Calculated properties

Zr at the Σ9 (114)[1-10] symmetric tilt grain boundary in bcc Mo, one solute atom per 0.84 nm² | DFT (PBEsol) (remark: the same calculation in r2SCAN missed its lab check) | segregation energy at the most stable site, relative to a substitutional site in bulk Mo (negative = favorable segregation) -1.42 eV